Simulation summary

Within HSE, the lanthanum lutetium cobalt silicide LaLuCo$_2$Si$_2$ [Imma] (+2.4% uniaxial strain along [100], other dimensions held) (remark: doubtful) is found to have a calculated electronic band gap of 0.26 eV.